Computed values

* 4H-silicon carbide in #186, Mn$_\text{Si}$ defect, 4H polytype, quasi-cubic Si site, q = +1, spin moment 2 μ$_{B}$, defect density 1e20 cm⁻³, without phonon-carrier scattering, isotropic average: HSE06 (partly with r²SCAN force constants) + T-matrix and Boltzmann transport (remark: the same calculation in r2SCAN missed its lab check on dopants that give free carriers; the defect's scattering is probably a little low; leaves out scattering by the defect's spin or reorientation; from a small supercell, whose images affect the defect strongly) phonon heat conductivity at a temperature of 200 K 433 W/m·K, phonon heat conductivity at a temperature of 400 K 174 W/m·K, phonon heat conductivity at a temperature of 600 K 115 W/m·K
* amorphous Si3N4 with 4.3 NH2 and 4.3 NH per nm², C atom (in C4F5; bonded to 2 C and F; C-C 1.35 to 1.43 Å, C-F 1.36 Å) of reacted hexafluorobutadiene (split into C4F5 (on N) and F (on Si)), coverage 0.86 per nm²: r²SCAN on r²SCAN+rVV10 geometries (remark: one small patch, and a learned potential made the glass; the surface is metastable, as it has a lower form; other products may be lower) initial-state Bader charge of C (no core hole) 0.68 e, Bader charge on core-ionised C, counting the hole's positive charge -0.57 e, ΔN$_{Bader}$ of the adsorbate (core-hole state minus ground state, overestimates charge transfer) 0.36